At the binary-encounter-Bethe (BEB) theory on G0W0 levels//ωB97X-D3(BJ) level, gaseous IrH2F2 (name: difluorodihydridoiridium) (remark: not checked against measurements) shows a peak total electron-impact ionisation cross-section of 9.25 Å² and an electron energy at the ionization cross section maximum of 92 eV. According to binary-encounter-Bethe (BEB) theory on G0W0 levels//ωB97X-D3(BJ), gaseous InMe3(PMe3) (name: trimethyl(trimethylphosphine)indium) (remark: this method missed its lab check) has a peak total electron-impact ionisation cross-section of 28.8 Å². At the binary-encounter-Bethe (BEB) theory on G0W0 levels//ωB97X-D3(BJ) level, gaseous RuFCl (name: chlorofluororuthenium) (remark: not checked against measurements) shows a peak total electron-impact ionisation cross-section of 9.85 Å² and an electron energy at the ionization cross section maximum of 83 eV. According to binary-encounter-Bethe (BEB) theory on Hartree-Fock orbitals with an ωB97M-V threshold, gaseous GaHI2 (name: hydridodiiodogallium) (remark: this method missed its lab check) has a peak total electron-impact ionisation cross-section of 13.5 Å². At the binary-encounter-Bethe (BEB) theory on G0W0 levels//ωB97X-D3(BJ) level, gaseous GeF4(thf) (name: tetrafluoro(tetrahydrofuran)germanium) (remark: this method missed its lab check) shows a peak total electron-impact ionisation cross-section of 18.6 Å². At the binary-encounter-Bethe (BEB) theory on Hartree-Fock orbitals with an ωB97M-V threshold level, gaseous Ge(allyl)Cl3 (name: (allyl)trichlorogermane) (remark: this method missed its lab check) shows a peak total electron-impact ionisation cross-section of 18.5 Å². According to binary-encounter-Bethe (BEB) theory on Hartree-Fock orbitals with an ωB97M-V threshold, gaseous SeO2F (name: fluorodioxoselenium) (remark: this method missed its lab check; its ionization threshold is unsure) has a peak total electron-impact ionisation cross-section of 6.09 Å². At the binary-encounter-Bethe (BEB) theory on Hartree-Fock orbitals with an ωB97M-V threshold level, gaseous InMe3(py) (name: trimethyl(pyridine)indium) (remark: this method missed its lab check) shows a peak total electron-impact ionisation cross-section of 25.2 Å².